First-principles data

| Formula | Space group | Functional | Remark | Result |
|---|---|---|---|---|
| Au2 Ca2 Mg1 | P4/mbm | r2SCAN meta-GGA | - | interband ε2 (3 eV) 3.1; interband ε2 (5 eV) 4.5 |
| Pd2 Se3 Zr1 | P2_1/m | r2SCAN+rVV10 | - | formation energy -0.8 eV/atom |
| Sr3Ga4Al2 | P-6m2 | r2SCAN meta-GGA | metallic, and in good metals electrons carry most of the heat | bulk over shear modulus 1.34; longitudinal sound speed 4.68 km/s; transverse sound speed 2.86 km/s; mean sound speed 3.16 km/s; Debye temperature 316 K; minimum lattice thermal conductivity 0.65 W/(m K) |
| C3H4KN3OS3 | P-1 | r2SCAN+rVV10 | - | electrons per atom (filled shells, K 3p) 6.0; band centre from the valence band top (filled shells, K 3p) -12.33 eV; electrons per atom (filled shells, C 2p) 2.1; band centre from the valence band top (filled shells, C 2p) -6.56 eV; electrons per atom (filled shells, O 2p) 5.0; band centre from the valence band top (filled shells, O 2p) -4.57 eV |